First-principles data

formula  space group  method  result
PbBAsO5  P31  r2SCAN shifted to the HSE06 gap  RI (long-wavelength limit) 1.90; electronic contribution to the dielectric constant 3.61; refractive index n (λ = 589 nm) 1.93; long-wavelength Δn 0.037; Δn(589 nm) 0.039; Abbe value 37
Tl₃Cu₂PdBr₈  P-3m1, #164  r2SCAN+rVV10  closest Cu–Br contact distance 2.28 Å; closest Pd–Br contact distance 2.59 Å; closest Tl–Br contact distance 3.09 Å
In2Te5(II)  C2/c  r2SCAN+rVV10  electron occupation of the 5s subshell per indium atom 1.1; band center ε_5s − E_VBM of occupied In states -5.80 eV; electron occupation of the 5p subshell per indium atom 1.7; electron occupation of the 5s subshell per tellurium atom 1.8; band center ε_5s − E_VBM of occupied Te states -10.73 eV; electron occupation of the 5p subshell per tellurium atom 4.2
TiRhPtCu  F-43m, #216  r2SCAN meta-GGA  closest Rh–Cu contact distance 2.62 Å; closest Ti–Pt contact distance 2.62 Å; closest Ti–Rh contact distance 2.62 Å
Ba3SrIr2O9  P-3m1  r2SCAN meta-GGA  Ir local moment 0.82 μ_B
Y₅Pt₂Sb  I4/mcm, #140  r2SCAN meta-GGA  volume per atom 25.7 A^3/atom
CaPd3Sn  Cmcm  r2SCAN meta-GGA  optical dielectric constant (real part, 633 nm) -6.3; imaginary part of the dielectric constant at a wavelength of 633 nm 14
Hf₂V₃Ge₄  P2₁/c, #14  r2SCAN meta-GGA  electron occupation of the 4p subshell per germanium atom 3.0; centroid of the occupied Ge 4p PDOS (EF = 0) -3.96 eV
MgFeCr4O8  Cm  r2SCAN+U  shear modulus 72.0 GPa; modulus of elasticity 192 GPa; transverse contraction ratio 0.33; calculated density 4.71 g/cm³; hydrostatic bulk modulus 190 GPa; Ranganathan–Ostoja-Starzewski anisotropy index 0.57
MgZn₄Ga₄  I4/mmm, #139  r2SCAN meta-GGA  volume per atom 16.3 A^3/atom
TiNb₆Pt  Amm2, #38  r2SCAN meta-GGA  width of the photon-energy range with hyperbolic dispersion 0.00 eV; average interband dielectric loss factor ε″ over the 800–2500 nm band 71
MgZrCuAg  F-43m, #216  r2SCAN meta-GGA  electron occupation of the 4d subshell per zirconium atom 3.5; centroid of the occupied Zr 4d PDOS (EF = 0) -1.81 eV; electron occupation of the 3d subshell per copper atom 9.7; centroid of the occupied Cu 3d PDOS (EF = 0) -3.02 eV; electron occupation of the 4d subshell per silver atom 9.7; centroid of the occupied Ag 4d PDOS (EF = 0) -5.53 eV
ZrV2P  Cmcm  r2SCAN meta-GGA  electron occupation of the 4d subshell per zirconium atom 3.2; centroid of the occupied Zr 4d PDOS (EF = 0) -1.86 eV; electron occupation of the 3d subshell per vanadium atom 4.0; centroid of the occupied V 3d PDOS (EF = 0) -1.52 eV; electron occupation of the 3p subshell per phosphorus atom 3.7; centroid of the occupied P 3p PDOS (EF = 0) -4.68 eV
Ac₂H₄Te  R-3m, #166  r2SCAN meta-GGA  r²SCAN bandgap excluding SOC 2.76 eV
NaLiReBr₆  P-31c, #163  r2SCAN+rVV10  closest Re–Br contact distance 2.52 Å; closest Li–Br contact distance 2.68 Å; closest Na–Br contact distance 2.93 Å
WCrSi₄  P4/mmm, #123  r2SCAN meta-GGA  volume per atom 12.6 A^3/atom